formula	space group	system	functional	remark	result
KNbO3	Pm-3m	+2% biaxial strain in the (001) plane, other dimensions held	DFT-PBEsol	-	lowest optical-branch frequency at the BZ center (negative for an imaginary mode) -286.1 cm-1
rhombohedral CoAl3	No. 166	-	PET-OMat-S (machine-learned potential)	-	bulk modulus K 103 GPa
monoclinic Rb2Cu2Cl3Br3	No. 8	-	DFT (LDA)	doubtful	atomic volume 23.2 Å³/atom
TaTiSi4	F222	on the lattice of ZrTiSi4	optB88-vdW	-	N(E) within ~0.2 eV of EF 0.297 states/eV per atom